Simulation summary

amorphous InGaZnO4 cooled from the melt at 3 K/ps, Ga atom (bonded to 4 O; 3.13 Å from the defect) at an O vacancy holding one H (charge -1; as H on metal; the missing O was bonded to 2 In and 1 Zn; nearest metals Zn at 1.4 Å, Ga at 1.5 Å, In at 2.4 Å, Zn at 2.9 Å and Zn at 3.5 Å); LAK on r2SCAN geometries (remark: such values missed their lab check; a learned potential made the glass; metals trap two of the electrons, and in HSE06 such forms are almost never as stable as charge +1); nuclear quadrupole coupling constant C_Q of ⁷¹Ga: -12.6 MHz